Simulation summary

Formula	Symmetry	Method	Shear modulus of elasticity [GPa]	Young's modulus [GPa]
ScMg2SbN4	C2/c, #15	r²SCAN+rVV10	144	341
Au2InAl2Sn	P-4m2	r2SCAN meta-GGA	32	85
Rb2CaHgF6	R3	r2SCAN meta-GGA	10	28
Ti2NiO5	Cmcm, #63	r²SCAN+U	75	197
O3-TiNaO2	R-3m, #166	DFT-LDA	97	240
Cu6BaK4O12	Cmmm, #65	r²SCAN+U	21	55
CaPd5Zn2	I4/mmm	r2SCAN meta-GGA	48	128
GaFe10B3	Fm-3m, #225	r2SCAN meta-GGA	74	196
L10 PtV	-	r2SCAN meta-GGA	137	341
Al2ReTi3	P-3m1, #164	r2SCAN meta-GGA	65	173
PbHg3Ni	R-3m, #166	r2SCAN meta-GGA	20	54
PdCa2O3	Immm, #71	r2SCAN meta-GGA	66	169
WSnCu6Se8	F-43m, #216	r²SCAN+rVV10	22	58
TiGaTe2	P63/mmc, #194	r2SCAN meta-GGA	25	62
BeCaSi2S6	P1, #1	r²SCAN+rVV10	17	43
BeOsSi	Pnma, #62	r2SCAN meta-GGA	122	315
ThSc14N15	I4/m, #87	r2SCAN meta-GGA	149	359
Al3Au2Pd3Ni	I4mm, #107	r2SCAN meta-GGA	46	127
ZrAl12	R-3	r2SCAN meta-GGA	33	90
Al7Cu24As	Pm-3m, #221	r2SCAN meta-GGA	48	131
Ti2Zr3Si3	Pnma, #62	r2SCAN meta-GGA	81	203
Al2Be3Ge3As8	I-43m, #217	DFT (PBEsol)	47	116
PbAl3CdAs5	P1, #1	r²SCAN+rVV10	34	86
Na3AsTe3	P213, #198	r²SCAN+rVV10	8	22
Ti7Pd11In2	P4/mmm	r2SCAN meta-GGA	39	107
RuSn2Sr4O10	P21/c, #14	r2SCAN meta-GGA	65	171
PtSc2As	Cmcm, #63	r2SCAN meta-GGA	32	88
Al2BeSiN4	Pmn21, #31	r2SCAN meta-GGA	149	364
ErNa3I6	C2, #5	r²SCAN+rVV10	8	21
ordered MgTe0.25Se0.75	P3m1, #156	r²SCAN+rVV10	15	42
Ni3Sr6O11	Immm, #71	r2SCAN meta-GGA	61	158
Cd3TeO6	R-3	r2SCAN meta-GGA	42	114